Crystal, Symmetry, Method, Remark, Static permittivity, measured
wurtzite-derived Mg2N3Sb, -, r2SCAN, -, 8.9, -
zircon O4TbV, -, r2SCAN, -, 10.9, -
AsBeNa, #194, r2SCAN, -, 10.9, -
O14Rb2Te2U3, #2, r2SCAN, -, 15.2, -
KO6Se2Y, #62, r2SCAN, -, 8.5, -
F5TeTl, #62, r2SCAN and r2SCAN+rVV10, -, 9.9, -
La6O12U, #148, r2SCAN, -, 17.5, -
La2O5Pt2, #84, r2SCAN, -, 18.8, -
HoLiO12P4, #15, r2SCAN, -, 6.3, -
Bi2Se5Sn2, #164, r2SCAN and r2SCAN+rVV10, -, 165.0, -
CoO6Sr2W, #12, r2SCAN+U and HSE06, -, 21.1, "Sr(Co0.5W0.5)O3 (alloy, I4/m): static permittivity = 21 (ceramic, at microwave frequency)"
OZn, #186, r2SCAN, -, 9.2, "OZn (wurtzite, P63mc): static permittivity = 9"
AsIn3Se6, #2, r2SCAN and r2SCAN+rVV10, -, 16.4, -
AgBaBiTe3, #11, r2SCAN and r2SCAN+rVV10, -, 28.8, -
cubic Br6Rb2Sn, -, r2SCAN and r2SCAN+rVV10, has imaginary modes, 6.8, -
MnO7TeV2, #2, r2SCAN+U and HSE06, -, 10.2, -
GaInSSe3Zn, #1, r2SCAN and r2SCAN+rVV10, -, 9.7, -
CuNaSe, #129, r2SCAN, -, 14.5, -
LiP5, Pna21, r2SCAN, -, 14.1, -
raspite (O4PbW), #14, r2SCAN, -, 22.9, "O4PbW (I41/a): static permittivity = 21.4 (ceramic, microwave frequency)"
Ba2HoInSe5, #36, r2SCAN and r2SCAN+rVV10, -, 13.1, -
GaS3Sb, #62, r2SCAN and r2SCAN+rVV10, -, 34.2, -
Ag2B2S3Se, #5, r2SCAN, -, 9.9, -
BaB2S4, R-3c, r2SCAN and r2SCAN+rVV10, -, 7.9, -